r2SCAN meta-GGA gives a thin (100)-oriented layer of ZrAu₂Al₂ (about 8 Å thick, with In for the outermost Al) (remark: doubtful: the cells may differ in a second way, such as a distortion that only some of them made, so their differences needn't come from the stated change) a work function φ of 4.26 eV.

r2SCAN meta-GGA gives a thin (110)-oriented layer of ZrRhCuIn (about 9 Å thick) a work function φ of 4.00 eV.

DFT-LDA predicts that a (101) film of PtTe (about 14 Å thick, with Se for the outermost Te) has a work function φ of 5.43 eV.

DFT (PBEsol) gives tetragonal TaRuAu (100) (I4mm, No. 107) (13.2 Å film) a work function φ of 4.23 eV.

r²SCAN+rVV10 gives hexagonal CrMo₂CN₂ (112̄0) (P6̄m2, No. 187) (8.5 Å film) a work function φ of 4.49 eV.

AM05 predicts that the (10-11) surface of Cu3Si2 (R-3m) (9.3 Å film) has a work function φ of 4.50 eV.

optB88-vdW gives orthorhombic IrGe₄ (001) (Ccce, No. 68) (11.4 Å film) a work function φ of 4.52 eV.

DFT-LDA gives orthorhombic Mg₂ScSn₃ (100) (Cmmm, No. 65) (6.7 Å film) a work function φ of 4.23 eV.